DFT results

According to DFT (r2SCAN), a monoclinic Ga2Au3Y(100) slab in C2/m, monoclinic (7.6 Å thin film) has a density of states within about 0.2 eV of the Fermi energy of 0.498 states/eV per atom.
According to rev-vdW-DF2, a tetragonal Al4Sc5La(110) slab in P4/mmm, tetragonal (9.5 Å thin film) (remark: doubtful: it includes the strain energy of another functional's geometry) has a surface energy per unit area of 1.4 J/m2.
According to DFT (LDA), a neutral Sb interstitial in triclinic Ga3In3P4Sb2 in P1, triclinic (supercell size: 36 atoms, reference: pure elements) (remark: doubtful: it includes the strain energy of another functional's geometry) has a formation energy E_f of 1.4 eV.
At the SevenNet-l3i5 (machine-learned potential) level, tetragonal SnCd2SiP4 in I-4, tetragonal shows a ΔHf of -0.2 eV atom⁻¹.
At the DFT (LDA) level, a neutral S vacancy in CdHg3S2Te2 in Amm2 (32-atom cell, from the pure elements) (remark: doubtful: it includes the strain energy of another functional's geometry) shows a formation energy E_f of 1.8 eV.
According to DFT (r2SCAN), a Zr2CS MAX phase(11-20) slab in P63/mmc, hexagonal (6.8 Å thin film) has an E_vac − EF of 3.2 eV.
At the DFT (r2SCAN) level, a neutral Ag-site vacancy in orthorhombic AgKO2 in Pmmm, orthorhombic (32-site supercell) shows a net spin magnetic moment per cell of 3 Bohr magnetons and a maximum site-projected spin moment of 0.681 Bohr magnetons.
At the DFT (r2SCAN) level, a tetragonal HgFr2F2Cl2(100) slab in I4/mmm, tetragonal (12.4 Å thin film) shows an E_vac − E_CBM of 3.2 eV.
According to DFT (PBEsol), a neutral P-site vacancy (next to 2 Al and 2 In) in monoclinic Al2In2N3P in Pm, monoclinic (32-site supercell) has a density of states within about 0.4 eV of the Fermi energy of 0.120 states/eV per atom.
At the HISS level, a trigonal BiCoRbCl6(11-20) slab in P312, trigonal (13.4 Å thin film) shows an E_vac − E_CBM of 3.2 eV.
At the r2SCAN+SOC level, a rhombohedral InTi2N(11-20) slab in R-3m, rhombohedral (7.7 Å thin film) shows a surface energy per unit area of 1.8 J/m2.
According to DFT (PBEsol), a neutral Mg vacancy in MgLa2InN in P4/mmm (30-atom cell, from the pure elements) has a formation energy E_f of 1.4 eV.